First-principles data

HSE06 run on Ba-Au-Cu compound BaAuCu (space group P6̄m2) finished: bulk modulus = 43 GPa
LDA run on Ca3Zn3BiSb2H3 (space group R3) finished: bulk modulus = 54 GPa
GGA-PBEsol run on rubidium sodium sulfide RbNaS (space group P6̄m2) finished: bulk modulus = 21 GPa
SOGGA run on Zn-Sc-Sn compound Zn₂ScSn (space group P4/mmm) finished: bulk modulus = 88 GPa